Computed values

r²SCAN run on monoclinic MoGa2Si [C2/c, #15] finished: mean atomic volume = 17.8 A^3/atom
r2SCAN+rVV10 run on tetragonal In2TeSe2 [I4_1md, #109] finished: mean atomic volume = 34.0 A^3/atom
r2SCAN+rVV10 run on tetragonal AgCu2SbS4 [I-42m, #121] finished: mean atomic volume = 20.5 A^3/atom
r²SCAN run on monoclinic Y3Ni6N [P2_1/m, #11] finished: mean atomic volume = 15.4 A^3/atom
r²SCAN run on Zn3HfO5 [P63/mmc] finished: mean atomic volume = 11.9 A^3/atom
r²SCAN run on orthorhombic Cs2SiSb2 [Ibam, #72] finished: mean atomic volume = 43.6 A^3/atom
r2SCAN+rVV10 run on hexagonal AgNbS2 [P6_3mc, #186] finished: mean atomic volume = 18.0 A^3/atom
r²SCAN run on monoclinic Mo5Si2 [C2, #5] finished: mean atomic volume = 14.5 A^3/atom